## VTcB<sub>2</sub> (Imma)
r²SCAN results
formation energy per atom: -0.67 eV atom⁻¹

## potassium lanthanum sulfide (KLaS<sub>2</sub>) (P-3m1)
r²SCAN+rVV10 results
formation energy per atom: -2.14 eV atom⁻¹

## Zn<sub>2</sub>Ni<sub>3</sub>F<sub>12</sub> (R-3)
r²SCAN+U results
formation energy per atom: -2.18 eV atom⁻¹

## tetragonal KTi2F7 (I4/mmm)
r²SCAN results
formation energy per atom: -3.52 eV atom⁻¹